We ran DFT-PBEsol on the (0001) surface of Au2Sb [P63/mmc] (17.1 Å film) and found that its density of states within about 0.2 eV of the Fermi level is 0.435 states/eV per atom. We ran DFT (LDA) on a NiPt(001) slab [I4₁/amd, No. 141] (7.6 Å thick) and found that its net moment is 0.44 μB/atom. We ran optB88-vdW on Pb substituting for Pd in TiPd2 [I4/mmm] (1 in 18) and found that its density of states within about 0.4 eV of the Fermi level is 0.577 states/eV per atom. When CoNiCu₂ [P-6m2, No. 187] is calculated with SOGGA, the density of states within about 0.4 eV of the Fermi level is 1.022 states/eV per atom, the spin polarisation near the Fermi level is -48.72 % and the largest spin moment on one atom is 1.564 μB. We ran DD-RSH-CAM on a neutral F vacancy (site 1 of 2) in LiH2AsOF6 [Imma] (44-atom cell) and found that its calculated gap between filled and empty levels is 6.683 eV and its net spin moment of the cell is 1 μB. When a Ga(Al) center (13-fold site) in Co₃CuAl₄ [P4/mmm, No. 123] (sublattice concentration 1/16) is calculated with DFT (r2SCAN), the density of states within about 0.4 eV of the Fermi level is 0.385 states/eV per atom. When the (11-20) surface of YAlCO [R-3m] (8.6 Å film) is calculated with hybrid DFT (HSE06), the calculated smallest direct gap is 1.638 eV. We ran DFT-PBEsol on the (010) surface of Cu2HfS3 [P21/m] (9.1 Å film) and found that its electron affinity is 4.85 eV. When a CsLaTe₂(11-20) slab [R-3m, No. 166] (9.4 Å thick) is calculated with DFT-PBEsol, the surface energy is 0.43 J/m2. When BaCd₂N₂ [P-3m1, No. 164] is calculated with hybrid DFT (HSE06), the calculated band gap is 0.75 eV. We ran r2SCAN+SOC on a Pd(As)× center in Pd₇BiAs₂ [Fmmm, No. 69] (30 atoms per supercell) and found that its density of states within about 0.4 eV of the Fermi level is 0.486 states/eV per atom. When the (10-10) surface of NiPbF6 [R-3] (6.0 Å film) is calculated with r2SCAN+rVV10, the ionization energy is 8.24 eV.